DFT results

We ran r2SCAN meta-GGA on the (110) surface of Sr2Sb2O7 (Imma) and found that its surface energy is 1.21 J/m².
When Mg₃Ga (Pm-3m, cubic) is calculated with r2SCAN meta-GGA, the volume is 20.1 Å³ per atom.
We ran r2SCAN meta-GGA on the TiV₂N (001) surface (P4/nmm, tetragonal) (remark: on (001), O next to Ti, H to N and Ti) and found that its barrier to splitting adsorbed H2O in r2SCAN is 0.41 eV and its transition-state energy for splitting H2O in r2SCAN is -0.184 eV.
We ran DFT (PBEsol) on CsCaCo4P4 (P4/mmm) and found that its calculated band gap is 0.00 eV.
We ran r2SCAN meta-GGA on a dilute Se impurity in ScHf₅N₆ (C2/m, monoclinic) and found that its heat of solution of Se on N's site is 1.56 eV, its heat of solution of Se on N's site at saturation is 4.17 eV and its change of volume by one atom of Se on N's site is 15.6 Å³.
When LaMgIn5 (P4/mmm) is calculated with r2SCAN meta-GGA, the volume is 26.9 Å³ per atom.
We ran the study of doping limits (r2SCAN, against HSE06's band edges) on Ga₂Te₃ (Imm2, orthorhombic) and found that its p-type doping limit above the valence-band top is -0.52 eV, its n-type doping limit below the conduction-band bottom is 0.27 eV and its lower doping limit is -0.52 eV.
When Sc₄AuGa₃ (P4/mmm, tetragonal) is calculated with r2SCAN+rVV10, the bulk modulus is 93 GPa.